According to PBEsol+D3(BJ), ordered BiSbSe<sub>1.5</sub>Te<sub>1.5</sub> (space group Cm, monoclinic) (remark: doubtful: it includes the strain energy of another functional's geometry) has a formation enthalpy of -0.15 eV atom⁻¹. According to MS2, ReSnS<sub>2</sub>Se<sub>2</sub> (space group P2/m, monoclinic) (remark: doubtful: it includes the strain energy of another functional's geometry) has a formation enthalpy of -0.19 eV atom⁻¹. According to DFT-PBEsol, Ti2NbRu3 (space group P4/mmm) has a formation enthalpy of -0.57 eV atom⁻¹. At the DFT-PBE level, ZrPtGe2Si2 (space group C2) (remark: doubtful: it includes the strain energy of another functional's geometry) shows a formation enthalpy of -0.19 eV atom⁻¹. At the DFT-PBEsol level, TiPbSr<sub>2</sub>O<sub>6</sub> (space group P4mm, tetragonal) shows a formation enthalpy of -2.43 eV atom⁻¹. According to PBE+D3, Ga2InAlAs4 (space group P3m1) has a formation enthalpy of -0.34 eV atom⁻¹. At the PET-MAD-S 1.6 (machine-learned potential) level, ordered Sn<sub>0.3125</sub>Si<sub>0.6875</sub> (space group Pm, monoclinic) shows a formation enthalpy of 0.18 eV atom⁻¹. At the DFT (LDA) level, SnSi<sub>2</sub>CO<sub>8</sub> (space group P-4m2, tetragonal) shows a formation enthalpy of -1.91 eV atom⁻¹. At the SevenNet-l3i5 (machine-learned potential) level, LaP3O9 (space group C2221) shows a formation enthalpy of -2.54 eV atom⁻¹. At the DFT-PBE level, defect chalcopyrite Ga<sub>2</sub>MnS<sub>4</sub> (spins ferromagnetic) (remark: doubtful: it includes the strain energy of another functional's geometry) shows a formation enthalpy of -0.70 eV atom⁻¹. According to DFT-PBEsol, SnNbSr<sub>2</sub>O<sub>6</sub> (space group I4/m, tetragonal) has a formation enthalpy of -2.60 eV atom⁻¹. According to DFT-PBEsol, β-Cu2P2O7 (space group C2/m) has a formation enthalpy of -1.64 eV atom⁻¹. At the SevenNet-0 (machine-learned potential) level, Co<sub>2</sub>RuTa (space group P4/mmm, tetragonal) shows a formation enthalpy of -0.20 eV atom⁻¹. At the DFT-PBEsol level, 2H delafossite InAgO<sub>2</sub> shows a formation enthalpy of -1.11 eV atom⁻¹. At the DFT-PBE level, Co<sub>2</sub>Pd (space group C2/m, monoclinic) shows a formation enthalpy of 0.08 eV atom⁻¹. At the AM05 level, Cu<sub>7</sub>Ag<sub>2</sub>Pt<sub>3</sub> (space group P-4m2, tetragonal) (remark: doubtful: it includes the strain energy of another functional's geometry) shows a formation enthalpy of -0.06 eV atom⁻¹.